First-principles data

When F substituting for O (next to 4 V) in V2Si2O7 in Fd-3m (1 in 28) is calculated with r²SCAN, the lattice constant a is 9.141 Å, the mean distance from the doped site to its 4 nearest neighbours is 2.048 Å and the change in volume per atom is 0.862 %.